DFT results

* monoclinic KTl2Pt2Ir3Te10 (C2/m): DFT-r2SCAN energy of formation -0.4 eV per atom
* orthorhombic K2Se5 (Cmcm): r²SCAN+rVV10 energy of formation -0.7 eV per atom